Computed values

MACE-MPA-0 (machine-learned potential) run on orthorhombic Co2Si in Pnma, #62, neutral Co-on-Si antisite, 24-atom cell, Si-rich finished: E_f = 2.8 eV
SevenNet-l3i5 (machine-learned potential) run on monoclinic RuIr6 in C2/m, #12, neutral Ir vacancy (next to 10 Ir and 2 Ru), 28-atom cell, Ru-rich finished: E_f = 1.3 eV